DFT results

hybrid DFT (HSE06) gives Ca4ZnCu5Al2 [Amm2] a DOS within ~0.4 eV of E_F of 0.366 states/eV per atom.
r2SCAN+rVV10 predicts that trigonal Zr4HfSe5Te5 [P3m1, No. 156] (+1.5% uniaxial strain along [1-100]) has a DOS within ~0.4 eV of E_F of 0.223 states/eV per atom, a strain energy of 1.535 meV/atom and a uniaxial stress (tension positive) of 1.270 GPa.
OFR2 gives trigonal ZrHf4Se8Te2 [P3m1, No. 156] (at 4 GPa) a DOS within ~0.4 eV of E_F of 0.185 states/eV per atom.
DFT (r2SCAN) predicts that hexagonal In4AuCoLa12 [P-62m, No. 189] has a DOS within ~0.4 eV of E_F of 1.113 states/eV per atom.
SOGGA gives monoclinic CuLa2P2O [C2/m, No. 12] (-1% biaxial strain in the (001) plane) a DOS within ~0.4 eV of E_F of 0.164 states/eV per atom.
DFT (r2SCAN) predicts that Co6NiTa2V2 [P3m1] (-4.5% biaxial strain in the (0001) plane) has a DOS within ~0.4 eV of E_F of 0.748 states/eV per atom, a strain energy of 80.08 meV/atom and an average in-plane stress (tensile positive) of -23.98 GPa.
DFT (LDA) predicts that monoclinic SnGa2GeSb2Te8 [Pm, No. 6] has a DOS within ~0.4 eV of E_F of 0.296 states/eV per atom.
DFT (LDA) gives tetragonal SnCu14Mn [P4/mmm, No. 123] a DOS within ~0.4 eV of E_F of 0.372 states/eV per atom, a spin polarisation in the vicinity of the Fermi level of -19.34 % and a largest on-site spin moment of 3.771 μB.
BEEF-vdW predicts that Si3C2Sn [P3m1] (+1.5% biaxial strain in the (0001) plane, other dimensions held) has a DOS within ~0.4 eV of E_F of 0.104 states/eV per atom, a strain energy of 5.858 meV/atom and an average in-plane stress (tensile positive) of 3.913 GPa.
DFT-PBEsol predicts that orthorhombic U3O8 [Cmmm, No. 65] (started as C222) (remark: doubtful) has a DOS within ~0.4 eV of E_F of 0.905 states/eV per atom and a spin polarisation in the vicinity of the Fermi level of 70.03 %.
r2SCAN+rVV10 gives Pb5Se6 [R-3m] a DOS within ~0.4 eV of E_F of 0.465 states/eV per atom.
rMS-RPBEl gives tetragonal AlIr3 [I4/mcm, No. 140] a DOS within ~0.4 eV of E_F of 0.779 states/eV per atom.
DFT-PBEsol gives orthorhombic La2AsTe [Cmme, No. 67] a DOS within ~0.4 eV of E_F of 0.453 states/eV per atom, an arithmetic mean of the Voigt and Reuss shear moduli of 34.71 GPa, a polycrystalline Young's modulus (Hill) of 88.64 GPa, a Voigt-Reuss-Hill Poisson ratio ν_VRH of 0.277, a longitudinal sound speed in the polycrystalline material of 4.154 km s⁻¹ and an aggregate shear-wave velocity V_S of 2.307 km s⁻¹.
DFT-PBEsol predicts that tetragonal PtCo3Nb4Si8 [I-42m, No. 121] has a DOS within ~0.4 eV of E_F of 0.577 states/eV per atom.
DFT (LDA) predicts that TiWNi2Si2 [P21/m] (at 2.5 GPa) has a DOS within ~0.4 eV of E_F of 0.623 states/eV per atom.
hybrid DFT (HSE06) gives orthorhombic Al10NiCo3Ti2 [Amm2, No. 38] (-0.8% uniaxial strain along [010]) a DOS within ~0.4 eV of E_F of 0.281 states/eV per atom, a strain energy of 0.782 meV/atom and a uniaxial stress (tension positive) of -2.336 GPa.